Calculated properties

Crystal; System; Functional; ⁷³Ge quadrupolar coupling constant [MHz]; Voronoi spin population of the atom [electrons]
rutile GeO2; Rh_Ge defect, charge +1, spin 1, about D2h symmetry, nucleus: Ge with 6 O at 1.87 to 1.95 Å, 3.47 Å from the atom with the most spin, mean of 4 alike; PBEsol on HSE06 geometries; 17.4; -0.001